Simulation summary

| Crystal | Space group | Case | experiment | Method | Remark | Result |
|---|---|---|---|---|---|---|
| [In(C2H3O3)(H2O)4]²⁺ dissolved in water | - | octahedral, singlet, ligand bound by 1 alcohol OH and 1 carboxyl O, protonated at coordinated alcohol O; ligand, in any protonation state: glycolate | - | ωB97M-V/SMD//B3LYP-D4 with 12 explicit outer waters | - | total IAO charge of the explicit outer hydration shell 0.74 e |
| c-indium sesquioxide | - | gallium substitutional on indium (Ga_In), charge +1, spin 1/2, on the In site with 6 O at a mean 2.18 Å, about C1 symmetry, nucleus: O with 4 In at 2.12 to 2.32 Å, 2.69 Å from the atom with the most spin | - | PBEsol on HSE06 geometries | - | Fermi contact hyperfine coupling a_iso of ¹⁷O -8.06 MHz; ¹⁷O anisotropic hfi parameter (A∥ − a)/2 -25.4 MHz; oxygen-17 quadrupole coupling constant (QCC) -2.22 MHz; N↑ − N↓ in the atom's Voronoi cell 0.161 electrons |
| polar orthorhombic (Pca21) Hf0.5Zr0.5O2 with Si on 6.25% of the cation sites | - | film orientation (111), biaxial strain -2%, alloy model: one Hf15Zr15Si2O64 SQS, domain state: single, tensor axes: 1 = long axis, 3 = P direction from the fluorite reference | - | PBEsol | not checked against measurements | piezoelectric tensor component e33 -2.28 C/m2; piezoelectric tensor component e31 -1.83 C/m2; piezoelectric tensor component e32 -2.01 C/m2; piezoelectric tensor component e15 -0.31 C/m2; piezoelectric tensor component e24 1.06 C/m2 |
| CHOH(a) → COH(a) + H(a) on the Mo(111) facet | - | - | - | r2SCAN+rVV10//rev-vdW-DF2 | the same calculation in rev-vdW-DF2 missed its lab check | energy barrier for the surface reaction from the adsorbed initial state 0.33 eV |
| gas-phase reaction SiH3Cl → SiH3 + Cl | - | - | - | PBE0-D3(BJ) | - | bond dissociation energy at 298 K (as an enthalpy) 444.8 kJ/mol; reaction entropy at a temperature of 298 K and a pressure of 1 bar 131 J/(mol K) |
| the gas-phase reaction TiCl3(OH) → TiCl2(OH) + Cl | - | - | - | a collision-limit estimate on ωB97M(2)//PBE0-D3(BJ) | not checked against measurements | log10 k∞ (s⁻¹), upper bound, 200 °C -25.1; log10 k∞ (s⁻¹), upper bound, 300 °C -17.8; log10 k∞ (s⁻¹), upper bound, 400 °C -12.7 |
| silicon carbide | No. 186 | 4H polytype, under negative hydrostatic pressure | - | HSE06 on r2SCAN geometries | on a coarse k-mesh that may miss the band edges | band gap at the r2SCAN maximum stress 2.13 eV |
| SiCl2(ads) on Ti5Si3(0001) with Si/Ti termination | - | - | - | detailed balance with unit sticking on RPBE//rev-vdW-DF2 | the same calculation in rev-vdW-DF2 missed its lab check on binding energies; the program warned about an electronic state; some starts fell apart, so it may be short-lived | desorption rate constant at 200 °C, log10(k/s⁻¹) -9.0; desorption rate constant at 300 °C, log10(k/s⁻¹) -4.4; desorption rate constant at 400 °C, log10(k/s⁻¹) -1.2 |
| alpha-Ti | P63/mmc | - | - | r2SCAN with spin–orbit coupling | not checked against measurements; the lattice has imaginary phonons at 295 K in one or more functionals | Fermi surface area (both spin channels included) 25.6 Å⁻²; vF (Fermi-surface average) 3.73 ×10⁵ m/s; Fermi-level DOS per atom 0.793 states/(eV atom) |
| ordered Hf0.5Zr0.5O2 | No. 7 | tungsten substitutional on hafnium (W_Hf), total magnetization (μB): 0 for q = +2, 1 for q = +1 | - | HISS | the host also self-traps holes; such barriers missed their lab check, and real ones can be far lower | Eb,p (classical, CC diagram, q = +1 before capture) 1.55 eV; Marcus barrier height for hole trapping at the defect with charge +1 1.31 eV |
| second transition state for Ta–O bond cleavage in TaO(OH)2-OTaO(OH)2 (Ta2O5 cluster model) by NH3 in aqueous solution | - | 3 further explicit waters, etchant at 1 mol/L, a path on which the metal first binds the new group; at this point: Ta-O breaks | - | B3LYP-D4/C-PCM | - | Ta–O distance to the leaving group 3.299 Å; imaginary-mode frequency νi (magnitude) 59 cm⁻¹ |
| Si substituting for Al at the coincidence interface of Al3Sc(111) with Ta-terminated WC-type TaN(0001) | - | solute coverage 1 atom per 0.87 nm², 1:4 coincidence cell, 0° rotation, TaN strained -1.6% and -1.6% | - | r2SCAN | this method missed its lab check; an idealized interface, with no sites tried inside the TaN; the host has moments that may be an artifact; the conductor would break within itself first | effect of solute on work of separation, per solute atom, Rice-Wang (positive = cohesion-enhancing, negative = embrittling), Al3Sc-side fracture surface carrying the solute -0.23 eV; W_sep(segregated) − W_sep(clean) per unit area, solute on the Al3Sc fracture surface -0.04 J m-2 |
| gaseous WO(OH)⁺ | - | triplet, cation of: hydroxooxotungsten | - | B2GP-PLYP-D3(BJ)//ωB97X-D3(BJ) | the singlet is spin-contaminated, so the true gap is probably about twice this | singlet energy relative to the triplet (without ZPE) 0.20 eV |
| S_Ti defect in a free-standing TiS3 monolayer | - | - | - | dielectric-dependent range-separated hybrid r2SCAN | - | most stable charge state for EF at midgap 0.00 e; upper limit of the stable charge-state range 1 e; most negative stable charge state 0.00 e |
| gas-phase dissociative ionization e⁻ + Y(EtCp) → Y + EtCp⁺ + 2 e⁻ | - | - | - | PBE0-D3(BJ)//ωB97X-D3(BJ) | not checked against measurements; a ground state's spin is unsure; an atom's spin-orbit lowering may be too small | 0 K thermochemical threshold energy 11.72 eV |
| indium(III) nitride | - | - | thermal conductivity 100 W/(m K) (wurtzite, 300 K) | r2SCAN + Boltzmann transport (3- and 4-phonon and isotope scattering) | only informally compared with measurements | lattice thermal conductivity perpendicular to the c axis at 300 K 115 W/(m·K); lattice contribution to the thermal conductivity in the c direction at 300 K 124 W/(m·K) |